Simulation summary

The complex formed by a substitutional Au dopant and interstitial vanadium in Si (charge -1, spin 3/2, about C3v symmetry, nucleus: V with 9 Si at 2.49 to 2.72 Å and 1 Au at 2.61 Å, part of the defect and with the most spin) was studied in DFT-HSE06 (remark: transition-metal guests' couplings missed their lab check; sensitive to the k-mesh; rough, as it's sensitive to the k-mesh; the orbital term is left out, and may be large), where its ⁵¹V principal hyperfine parameter A$_{ii}$ closest to zero equals -13.6 MHz, its intermediate-magnitude principal value of the ⁵¹V hyperfine tensor equals -13.6 MHz, its largest-magnitude principal value of the ⁵¹V hyperfine tensor equals -30.5 MHz and its core-polarization contribution to the isotropic ⁵¹V hyperfine coupling constant equals -193 MHz.